## Au6AgIn2, (100) film, about 9 Å thick, with Cu for the outermost In
hybrid DFT (HSE06) results
work function Φ: 4.7 eV

## MgMnRhPt (F-43m)
MACE-MPA-0 (machine-learned potential) results
remark: without LO-TO splitting
ω_max(Γ): 313 1/cm